Calculated properties

* Nd2Te3 (Pnma, orthorhombic): r²SCAN+rVV10 elastic constant C44 33.9 GPa, elastic constant C55 28.1 GPa, elastic constant C66 31.7 GPa
* Co2Ti3Sb(PO4)6 (P1, triclinic): r²SCAN+U elastic constant C24 -3.3 GPa, elastic constant C25 -5.6 GPa, elastic constant C26 -14.2 GPa, elastic constant C34 -15.8 GPa, elastic constant C35 -21.9 GPa, elastic constant C36 -10.4 GPa
* Bi3Sb (R3m, rhombohedral): r²SCAN+rVV10 elastic constant C11 84.5 GPa, elastic constant C12 26.4 GPa, elastic constant C13 23.8 GPa, elastic constant C33 35.8 GPa, elastic constant C44 18.8 GPa, elastic constant C14 12.4 GPa
* ordered TiTe0.5Se1.5 (Pm, monoclinic): r²SCAN+rVV10 elastic constant C44 13.1 GPa, elastic constant C55 12.0 GPa, elastic constant C66 39.7 GPa, elastic constant C15 3.6 GPa, elastic constant C25 -3.8 GPa, elastic constant C35 0.1 GPa
* PF5 (I4/m): r²SCAN+rVV10 elastic constant C16 0.0 GPa
* BaMg5Au2 (Immm, orthorhombic): r2SCAN meta-GGA elastic constant C11 57.4 GPa, elastic constant C12 31.6 GPa, elastic constant C13 33.3 GPa, elastic constant C22 82.3 GPa, elastic constant C23 29.9 GPa, elastic constant C33 63.2 GPa
* Ta3RhPt2 (P4/mmm, tetragonal): r2SCAN meta-GGA elastic constant C11 472 GPa, elastic constant C12 133 GPa, elastic constant C13 175 GPa, elastic constant C33 460 GPa, elastic constant C44 143 GPa, elastic constant C66 39.2 GPa
* NbWMo3 (C2/m, monoclinic): r2SCAN meta-GGA elastic constant C11 458 GPa, elastic constant C12 158 GPa, elastic constant C13 165 GPa, elastic constant C22 466 GPa, elastic constant C23 159 GPa, elastic constant C33 457 GPa
* MnPd2Pt (P4/mmm, tetragonal): r2SCAN meta-GGA elastic constant C11 232 GPa, elastic constant C12 144 GPa, elastic constant C13 160 GPa, elastic constant C33 233 GPa, elastic constant C44 91.6 GPa, elastic constant C66 82.2 GPa
* C4H14O8P2Zn (C2/c): r²SCAN+rVV10 elastic constant C11 82.2 GPa, elastic constant C12 20.8 GPa, elastic constant C13 10.0 GPa, elastic constant C22 20.5 GPa, elastic constant C23 15.3 GPa, elastic constant C33 29.7 GPa
* TaNb2C2 (Immm, orthorhombic): r2SCAN meta-GGA elastic constant C11 492 GPa, elastic constant C12 117 GPa, elastic constant C13 136 GPa, elastic constant C22 503 GPa, elastic constant C23 158 GPa, elastic constant C33 396 GPa
* BaPdBi (P63/mmc, hexagonal): r²SCAN+rVV10 elastic constant C11 92.7 GPa, elastic constant C12 66.9 GPa, elastic constant C13 29.0 GPa, elastic constant C33 58.3 GPa, elastic constant C44 21.2 GPa